crystal  theory  remark  result
Sb3Zr/a-HfO2 stack  r2SCAN  a learned potential made the glass  vacuum work function of the separated metal slab 4.16 eV; W_sep (unrelaxed) 0.876 J/m2
NbV/a-HfO2 stack  r2SCAN  a learned potential made the glass  vacuum work function of the separated metal slab 3.85 eV; W_sep (unrelaxed) 3.30 J/m2
PbSi3/a-ZrO2 stack  r2SCAN  a learned potential made the glass  vacuum work function of the separated metal slab 4.26 eV; W_sep (unrelaxed) 0.918 J/m2
Pt3Mg/a-HfO2 stack  r2SCAN  a learned potential made the glass  vacuum work function of the separated metal slab 3.86 eV; W_sep (unrelaxed) 2.34 J/m2
CaTc on amorphous HfO2  r2SCAN  a learned potential made the glass  vacuum work function of the separated metal slab 2.86 eV; W_sep (unrelaxed) 2.75 J/m2
Y on amorphous ZrO2  r2SCAN  a learned potential made the glass  vacuum work function of the separated metal slab 3.14 eV
Ba3Zr/a-ZrO2 stack  r2SCAN  a learned potential made the glass  vacuum work function of the separated metal slab 2.41 eV
CaRu/a-Al2O3 stack  r2SCAN  a learned potential made the glass  vacuum work function of the separated metal slab 2.71 eV; W_sep (unrelaxed) 2.08 J/m2
W3Tc/a-ZrO2 stack  r2SCAN  a learned potential made the glass  vacuum work function of the separated metal slab 4.24 eV; W_sep (unrelaxed) 2.97 J/m2
CaLa on amorphous HfO2  r2SCAN  a learned potential made the glass  vacuum work function of the separated metal slab 2.80 eV
W3Ta/a-ZrO2 stack  r2SCAN  a learned potential made the glass  vacuum work function of the separated metal slab 4.21 eV; W_sep (unrelaxed) 3.38 J/m2
AuPt on amorphous HfSiO4  r2SCAN  a learned potential made the glass  vacuum work function of the separated metal slab 5.23 eV; W_sep (unrelaxed) 0.457 J/m2
Zr3Nb/a-HfO2 stack  r2SCAN  a learned potential made the glass  vacuum work function of the separated metal slab 3.46 eV; W_sep (unrelaxed) 3.52 J/m2
Ta3Pb/a-HfO2 stack  r2SCAN  a learned potential made the glass  vacuum work function of the separated metal slab 4.25 eV; W_sep (unrelaxed) 0.848 J/m2
BiTa/a-HfO2 stack  r2SCAN  a learned potential made the glass  vacuum work function of the separated metal slab 4.07 eV; W_sep (unrelaxed) 0.336 J/m2
Ta3Ca/a-Al2O3 stack  r2SCAN  a learned potential made the glass  vacuum work function of the separated metal slab 2.70 eV; W_sep (unrelaxed) 2.22 J/m2
Re3Ta on amorphous HfSiO4  r2SCAN  a learned potential made the glass  vacuum work function of the separated metal slab 4.03 eV; W_sep (unrelaxed) 2.02 J/m2
Zn3Mo/a-Al2O3 stack  r2SCAN  a learned potential made the glass  vacuum work function of the separated metal slab 4.13 eV; W_sep (unrelaxed) 0.910 J/m2
Hf3Lu/a-HfO2 stack  r2SCAN  a learned potential made the glass  vacuum work function of the separated metal slab 3.29 eV; W_sep (unrelaxed) 3.54 J/m2
Os/a-HfSiO4 stack  r2SCAN  a learned potential made the glass  vacuum work function of the separated metal slab 4.86 eV; W_sep (unrelaxed) 1.01 J/m2
Nb3Sb/a-ZrO2 stack  r2SCAN  a learned potential made the glass  vacuum work function of the separated metal slab 3.95 eV; W_sep (unrelaxed) 1.29 J/m2
PdY/a-HfO2 stack  r2SCAN  a learned potential made the glass  vacuum work function of the separated metal slab 2.99 eV; W_sep (unrelaxed) 3.41 J/m2
BeMg/a-HfO2 stack  r2SCAN  a learned potential made the glass  vacuum work function of the separated metal slab 3.64 eV; W_sep (unrelaxed) 2.07 J/m2
CoIr/a-ZrO2 stack  r2SCAN  a learned potential made the glass  vacuum work function of the separated metal slab 4.83 eV; W_sep (unrelaxed) 2.34 J/m2
Hf3Ru/a-HfO2 stack  r2SCAN  a learned potential made the glass  vacuum work function of the separated metal slab 3.51 eV; W_sep (unrelaxed) 3.56 J/m2
Ca3Pt/a-ZrO2 stack  r2SCAN  a learned potential made the glass  vacuum work function of the separated metal slab 2.85 eV
CdW on amorphous Al2O3  r2SCAN  a learned potential made the glass  vacuum work function of the separated metal slab 3.88 eV; W_sep (unrelaxed) 0.662 J/m2
PdRh/a-ZrO2 stack  r2SCAN  a learned potential made the glass  vacuum work function of the separated metal slab 4.78 eV; W_sep (unrelaxed) 1.30 J/m2
NiRh on amorphous HfO2  r2SCAN  a learned potential made the glass  vacuum work function of the separated metal slab 4.46 eV; W_sep (unrelaxed) 2.00 J/m2
MnPt/a-ZrO2 stack  r2SCAN  a learned potential made the glass  vacuum work function of the separated metal slab 4.60 eV; W_sep (unrelaxed) 2.20 J/m2
Sr/a-ZrO2 stack  r2SCAN  a learned potential made the glass  vacuum work function of the separated metal slab 2.58 eV
MgSr/a-Al2O3 stack  r2SCAN  a learned potential made the glass  vacuum work function of the separated metal slab 2.63 eV